Crystal & Symmetry & System & Theory & Remark & Fermi contact term for ⁶¹Ni [MHz] \\
\hline
cubic Y2O3 & Ia-3 & Ni on Y's site, charge -2, spin 1/2, on the Y site with 6 O at a mean 2.28 Å, about C1 symmetry, nucleus: Ni with 3 O at 2.01 to 2.06 Å, part of the defect and with the most spin & DFT-HSE06 & transition-metal guests' couplings missed their lab check; much of the isotropic part may be the PAW potential's error; the orbital term is left out, and may be large & 150 \\